DFT results

1. Cd3ZnTe2Se2 (Amm2), -3.6% uniaxial strain along [001], other dimensions held: PET-OMAD-S+D3(BJ) (machine-learned potential) strain-induced change in total energy 7.590 meV per atom, axial stress under uniaxial loading (tensile positive) -2.381 GPa
2. ordered Mg0.5Hg0.5Se (#160), (10-10) in-plane biaxial strain of -2%: PET-OMat-S (machine-learned potential) atomic volume 28 Å^3/atom
3. Ni2Sc2Sn (#127): SevenNet-0 (machine-learned potential) formation energy -0.7 eV atom⁻¹
4. PbHfN2 (P4/nmm): PBEsol electron effective mass 0.19 mₑ
5. ordered InP0.75As0.25 (#6): PBEsol modulus of rigidity (Hill average) 30.35 GPa, aggregate Young's modulus Y (VRH) 78.55 GPa, Hill-averaged Poisson ratio 0.294, theoretical Vickers hardness (H_v, empirical model) 4.582 GPa, speed of sound (longitudinal, polycrystalline) 4.565 km/s
6. Ti2Ta3Nb3C4 (P3m1), -1.5% uniaxial strain along [0001]: r2SCAN strain-induced change in total energy 3.949 meV per atom, axial stress under uniaxial loading (tensile positive) -6.302 GPa
7. PtSe2, sheet, -2.4% uniaxial strain in its plane, at right angles to a shortest lattice vector: HSE06 computed E_g (direct) 2.209 eV
8. BiO3Tl (#221): PBEsol density ρ 10.02 g cm⁻³, avg. NN distance r_NN 2.298 Å, a 4.245 Å, mean bond length between the Tl site and its 12 nearest neighbours 3.002 Å
9. NaS2Sb (#166): mBJ (remark: doubtful) orientationally averaged effective hole mass (harmonic average) 0.949 mₑ
10. W6Mo (Fmmm), +2% biaxial strain in the (010) plane: PBEsol DOS within ~0.2 eV of E_F 0.509 states/eV per atom, strain-induced change in total energy 19.72 meV per atom, average in-plane normal stress (+ tensile, − compressive) 9.861 GPa
11. ordered Mg2Si0.5Ge0.5 (#123): PBE modulus of rigidity (Hill average) 44.15 GPa, aggregate Young's modulus Y (VRH) 103.7 GPa, elastic tensor component C11 113.0 GPa, elastic tensor component C12 22.14 GPa, elastic tensor component C13 22.98 GPa, elastic tensor component C33 114.7 GPa
12. ordered In0.8Ga0.2P (#8), (010) in-plane biaxial strain of +3%: LDA (remark: doubtful: the gap is so narrow that the bands may be inverted) orientationally averaged effective hole mass (harmonic average) 0.070 mₑ